Fe5MgO24V6 [P1, triclinic] | r2SCAN+U | volume 13.0 Å3/atom
Pt5SiTi [P4/mmm, tetragonal] | DFT (LDA) | volume 14.7 Å3/atom
CaGe3Pd [Pm-3n, cubic] | DFT-PBEsol | volume 18.7 Å3/atom
CaF6Pa [Fm-3m, cubic] | DFT-r2SCAN | volume 22.1 Å3/atom
HfGe [Pnma] | DFT-r2SCAN | volume 18.1 Å3/atom
zinc-blende Sn0.5Ge0.5 | r2SCAN+rVV10 | volume 28.4 Å3/atom
Mo3Se3Tl [P63/m, hexagonal] | DFT-r2SCAN | volume 23.2 Å3/atom
Bi3Pd [Im-3, cubic] | DFT-r2SCAN | volume 30.2 Å3/atom
GaGeLi3Se5 [Pna21, orthorhombic] | DFT-r2SCAN | volume 23.7 Å3/atom
Ga2S5Zn2 [C2, monoclinic] | DFT-r2SCAN | volume 20.8 Å3/atom
Mg5O15Ta4 [P1, triclinic] | DFT-r2SCAN | volume 11.0 Å3/atom
Hf7N6Tl2 [P-3m1, trigonal] | DFT-r2SCAN | volume 14.1 Å3/atom